compound & system & theory & remark & mean initial-state Mg 2p binding energy shift of 9 atoms at 2.9 Å from the defect centre, relative to the pristine crystal [eV] & mean initial-state Mg 2p binding energy shift of 2 atoms at 4.2 Å from the defect centre, relative to the pristine crystal [eV] \\
\hline
MgO (magnesium oxide) & magnesium-site sodium, charge state -1 & r2SCAN & such values missed their lab check, which had only other elements; the frozen core may make Mg's shifts 10 to 20% too large & -0.39 & -0.53 \\